First-principles data

Task: estimate the rev-vdW-DF2 result for one Pt atom replacing one Al atom 5.7 Å under the Al-terminated (100) face of NiAl (remark: this method missed its lab check on pure metals; the clean slab may be magnetic).
Answer: formation energy of substitutional Pt on the Al site (referenced to the elemental solids) 0.67 eV

Task: estimate the rev-vdW-DF2 result for Ir_Si in WSi₂(112) (tetragonal phase, Si termination, depth 0.5 Å) (remark: this method missed its lab check on pure metals).
Answer: formation energy of substitutional Ir on the Si site (referenced to the elemental solids) 0.15 eV and energy of segregation from the corresponding site 4.4 Å deep to this site (negative if favorable) -2.14 eV

Task: estimate the r2SCAN+rVV10 on rescaled rev-vdW-DF2 geometries result for H in place of one Ru atom in the top plane of the Ru(0001) surface (H sits at the side of the vacancy, whose formation is included) (remark: the same calculation in rev-vdW-DF2 missed its lab check on pure metals).
Answer: substitution energy E_sub, H on Ru site, μ_H = ½ μ(H₂, gas), μ_Ru = μ(bulk Ru) 0.91 eV and energy of segregation from the corresponding site 4.2 Å deep to this site (negative if favorable) -1.68 eV

Q: What does rev-vdW-DF2 give for Rh in place of one Si atom 0.6 Å below the Ni-terminated δ-Ni2Si(100) surface (axes b < a < c) (remark: this method missed its lab check on pure metals; the clean slab may be magnetic)?
A: The formation energy of substitutional Rh on the Si site (referenced to the elemental solids) is 2.33 eV.

Q: What does RPBE on rescaled rev-vdW-DF2 geometries give for one Sn atom filling a monovacancy 4.5 Å beneath the Ti(0001) surface (remark: the same calculation in rev-vdW-DF2 missed its lab check on pure metals; magnetic, but relaxed without spin)?
A: The substitution energy referenced to solid α-Sn and solid Ti is -0.93 eV.

Q: What does r2SCAN+rVV10 on rescaled rev-vdW-DF2 geometries give for Co/Si-terminated CoSi₂(110) with one Si atom 1.9 Å below the surface replaced by Ta (remark: the same calculation in rev-vdW-DF2 missed its lab check on pure metals)?
A: The formation energy of substitutional Ta on the Si site (referenced to the elemental solids) is 0.38 eV and the energy of segregation from the corresponding site 3.8 Å deep to this site (negative if favorable) is -0.24 eV.

Task: estimate the DFT (r2SCAN) result for substitutional V on the Ru site in amorphous Ru₇₂B₂₈ (mean across local environments, one per site) (remark: not checked against measurements; a learned potential made the glass).
Answer: substitutional energy with respect to bulk vanadium and bulk ruthenium -1.21 eV

Q: What does PBEsol on r2SCAN geometries give for substitutional Ga on the Ni site in amorphous Ni₆₀Nb₄₀ (mean across local environments, one per site) (remark: not checked against measurements; a learned potential made the glass; only 2 sites gave a value)?
A: The substitutional energy with respect to bulk gallium and bulk nickel is -0.11 eV.

Q: What does rev-vdW-DF2 give for H in place of one Ti atom 4.5 Å below the Si-terminated C49-TiSi2(021) surface (axes a < c < b, H sits at the side of the vacancy, whose formation is included) (remark: this method missed its lab check on pure metals; the real surface would probably be partly covered by its own adatoms)?
A: The substitution energy E_sub, H on Ti site, μ_H = ½ μ(H₂, gas), μ_Ti = μ(bulk Ti) is 3.69 eV.

Task: estimate the r2SCAN+rVV10 on rescaled rev-vdW-DF2 geometries result for the Sb_Al defect 4.2 Å beneath the Al/Ru-terminated (110) surface of RuAl (remark: the same calculation in rev-vdW-DF2 missed its lab check on pure metals; the slab may have a lower magnetic state).
Answer: ΔE_sub (Sb from SbH₃(g) − 3/2 H₂(g), Al to Al(s)) -0.35 eV

Q: What does r2SCAN+rVV10 on rescaled rev-vdW-DF2 geometries give for Si/Ti-terminated TiSi(210) with one Ti atom 0.8 Å below the surface replaced by Ag (b < c < a setting) (remark: the same calculation in rev-vdW-DF2 missed its lab check on pure metals)?
A: The formation energy of substitutional Ag on the Ti site (referenced to the elemental solids) is 2.29 eV and the energy of segregation from the corresponding site 5.1 Å deep to this site (negative if favorable) is -1.26 eV.

Q: What does RPBE on r2SCAN geometries give for Y on Ti's site in amorphous TiB2 (mean over sites) (remark: not checked against measurements; a learned potential made the glass)?
A: The substitutional energy with respect to bulk yttrium and bulk titanium is 1.64 eV.

Q: What does PBEsol on r2SCAN geometries give for substitutional In on the Zr site in amorphous Zr₄₁Si₁₁N₄₈ (mean across local environments, one per site) (remark: not checked against measurements; a learned potential made the glass)?
A: The substitutional energy with respect to bulk indium and bulk zirconium is 4.15 eV.

Q: What does rev-vdW-DF2 give for one H atom filling a monovacancy 4.6 Å beneath the Mo(100) surface (H displaced to one side of the vacant site, energy includes forming the vacancy) (remark: this method missed its lab check on pure metals)?
A: The substitution energy E_sub, H on Mo site, μ_H = ½ μ(H₂, gas), μ_Mo = μ(bulk Mo) is 2.91 eV.

Q: What does DFT (r2SCAN) give for substitutional Au on the Ta site in amorphous TaB₂ (mean across local environments, one per site) (remark: not checked against measurements; a learned potential made the glass)?
A: The substitutional energy with respect to bulk gold and bulk tantalum is 3.43 eV.

Task: estimate the rev-vdW-DF2 result for a single Pt-for-Mo substitution 4.6 Å deep in the Si-terminated (10-11) slab of hexagonal MoSi₂ (remark: this method missed its lab check on pure metals).
Answer: formation energy of substitutional Pt on the Mo site (referenced to the elemental solids) 1.21 eV

Task: estimate the rev-vdW-DF2 result for a ferromagnetic Ni(100) slab with one F-for-Ni substitution 5.2 Å below the surface (remark: this method missed its lab check on pure metals).
Answer: ΔE_sub for μ(F) = E(HF gas) − ½ E(H₂ gas) and μ(Ni) = E(FM solid Ni) 2.97 eV

Q: What does BEEF-vdW on rescaled rev-vdW-DF2 geometries give for N-terminated ε-TaN(10-11) with one Ta atom 0.9 Å below the surface replaced by Ag (remark: the same calculation in rev-vdW-DF2 missed its lab check on pure metals; a host atom moved far off its site)?
A: The formation energy of substitutional Ag on the Ta site (referenced to the elemental solids) is 2.42 eV and the energy of segregation from the corresponding site 3.3 Å deep to this site (negative if favorable) is -2.29 eV.

Q: What does RPBE on rescaled rev-vdW-DF2 geometries give for the Rh_Co defect 4.3 Å beneath the Co/Si-terminated (100) surface of CoSi (remark: the same calculation in rev-vdW-DF2 missed its lab check on pure metals; the clean slab may be magnetic)?
A: The substitution energy of Rh for Co relative to solid Rh and ferromagnetic bulk Co is -0.12 eV.

Q: What does RPBE on rescaled rev-vdW-DF2 geometries give for Nb in place of one N atom 2.1 Å below the TiN(100) surface (remark: the same calculation in rev-vdW-DF2 missed its lab check on pure metals; metastable, as a structure with a displaced host atom lies over 1 eV lower)?
A: The substitution energy E_sub, Nb on N site, μ_Nb = μ(bulk Nb), μ_N = μ(NH₃, gas) − 3/2 μ(H₂) is 10.20 eV and the energy of segregation from the corresponding site 4.3 Å deep to this site (negative if favorable) is 0.36 eV.

Q: What does BEEF-vdW on rescaled rev-vdW-DF2 geometries give for the Zr_Nb defect 3.3 Å beneath the Si-terminated (10-12) surface of NbSi₂ (remark: the same calculation in rev-vdW-DF2 missed its lab check on pure metals)?
A: The formation energy of substitutional Zr on the Nb site (referenced to the elemental solids) is 0.04 eV and the energy of segregation from the corresponding site 4.1 Å deep to this site (negative if favorable) is -0.19 eV.

Q: What does r2SCAN+rVV10 on rescaled rev-vdW-DF2 geometries give for the Sc_Al defect 4.4 Å beneath the Al/Ir-terminated (110) surface of IrAl (remark: the same calculation in rev-vdW-DF2 missed its lab check on pure metals)?
A: The formation energy of substitutional Sc on the Al site (referenced to the elemental solids) is 0.06 eV.

Q: What does RPBE on r2SCAN geometries give for Si on Zr's site in amorphous Ru50Zr50 (mean over sites) (remark: not checked against measurements; a learned potential made the glass; only 1 site gave a value)?
A: The substitutional energy with respect to bulk silicon and bulk zirconium is 0.43 eV.

Task: estimate the RPBE on r2SCAN geometries result for substitutional Si on the Ta site in amorphous TaB₂ (mean across local environments, one per site) (remark: not checked against measurements; a learned potential made the glass).
Answer: substitutional energy with respect to bulk silicon and bulk tantalum 2.89 eV